| compound | symmetry | system | theory | remark | specific surface energy [J/m^2] |
|---|---|---|---|---|---|
| orthorhombic BiPd3 (100) | #51 | 21.1 Å film | DFT-PBEsol | - | 1.07 |
| tetragonal CeC2 | I4/mmm | (110) surface, 15.7 Å film | hybrid DFT (HSE06) | doubtful: it includes the strain energy of another functional's geometry | 0.76 |
| orthorhombic Pt5Ti (100) | #65 | 9.7 Å film | hybrid DFT (HSE06) | doubtful: it includes the strain energy of another functional's geometry | 2.29 |
| monoclinic Ag2Pd5 (110) | #15 | 9.0 Å film | DFT-PBEsol | - | 1.71 |
| orthorhombic SnInCu2 (001) | #59 | 14.3 Å film | DFT-PBEsol | - | 0.97 |
| cubic IrMnMoSi (110) | #216 | 8.4 Å film | vdW-DF | doubtful: it includes the strain energy of another functional's geometry | 2.16 |
| cubic PtMgLiSb (110) | #216 | 4.6 Å film | DFT (r2SCAN) | - | 0.65 |
| Ti2CSb | R-3m | (11-20) surface, 9.6 Å film | r²SCAN+rVV10 | - | 1.93 |
| tetragonal Cu2MgGeSe4 (100) | #121 | 8.6 Å film | hybrid DFT (HSE06) | - | 0.79 |
| orthorhombic GaCa2Si (010) | #38 | 8.8 Å film | vdW-DF3-opt1 | doubtful: it includes the strain energy of another functional's geometry | 1.06 |
| hexagonal Bi2GaZr6 (10-10) | #189 | 6.6 Å film | PET-OMat-S (machine-learned potential) | - | 1.18 |
| orthorhombic GaAgS2 (010) | - | 4.0 Å film | PET-OMAD-S (machine-learned potential) | - | 0.35 |